Crystal  Case  Method  Remark  Energy relative to AbA BccB stacking [meV per unit cell]  Interlayer spacing between the facing atomic planes [Å]  Electrostatic potential step (vacuum above minus below) [mV]
parallel bilayer of GaS on H-MoTe2 in AbA AbbA stacking  sites lettered from the bottom, anions in capitals, strained to a common lattice  DFT-LDA  not checked against measurements  70.47  3.941  -1.1